When Mg3ZrPt4 (space group P4/mmm, No. 123) is calculated with r²SCAN, the plasma frequency is 4.94 eV, the rms Fermi velocity is 6.98 ×10⁵ m/s, the resistivity times mean free path is 15.3 ×10⁻¹⁶ Ω m², the lowest plasma frequency is 4.64 eV, the highest plasma frequency is 5.50 eV and the resistivity times mean free path along best axis is 14.5 ×10⁻¹⁶ Ω m².

We ran r²SCAN on Sr2Rh3Zn (space group R-3m, No. 166) and found that its nearest neighbours (Rh–Zn) is 2.66 Å and its nearest neighbours (Sr–Rh) is 3.10 Å.

When LaMgBi2 (space group P4/nmm, No. 129) is calculated with r2SCAN+rVV10, the interband ε2 (3 eV) is 18 and the interband ε2 (5 eV) is 7.5.

We ran r²SCAN on ErPdGa2 (space group Cmcm) and found that its states at the Fermi level per eV per atom of its element (Er 5d) is 0.61, its states at the Fermi level per eV per atom of its element (Pd 4d) is 0.17, its states at the Fermi level per eV per atom of its element (Ga 4s) is 0.028 and its states at the Fermi level per eV per atom of its element (Ga 4p) is 0.26.